| formula | space group | theory | result |
|---|---|---|---|
| BeSnAsP | Cc | r²SCAN | elastic constant C46 0.2 GPa |
| Ta2O5 | C2/m | r²SCAN | average frequency weighted by the Ta partial VDOS 190 1/cm; average frequency weighted by the O partial VDOS 440 1/cm |